optB88-vdW//rev-vdW-DF2 run on reaction NH2* + O* → NH* + OH* on Ni/Si-terminated NiSi(010) (axes b < a < c) (remark: not checked against measurements) finished: energy of reaction with all species adsorbed separately = 0.23 eV